| crystal | case | method | remark | log10 of the rate constant of crossing the barrier in s⁻¹ (from the adsorbed state, 25 °C) | log10 of the rate constant of crossing the barrier in s⁻¹ (from the adsorbed state, 250 °C) | log10 of the rate constant of crossing the barrier in s⁻¹ (from the adsorbed state, 600 °C) |
|---|---|---|---|---|---|---|
| OH/NH-terminated β-Si₃N₄(0001) (6.0 OH/nm², 6.0 NH/nm²) | etch step (*N)SiF3 + HF(g) + H2O(g) → *NH + H2O(g) + SiF4(g) (HF breaking the last Si-N back bond, with H2O as the proton's relay; once the site has reacted with 2 HF), 1.50 nm² cell | transition-state theory on HSE06-D3(BJ)//r2SCAN+rVV10 | r2SCAN+rVV10 missed its lab check on barriers; the surface is metastable, as it has a lower form | -9.9 | -0.8 | 4.1 |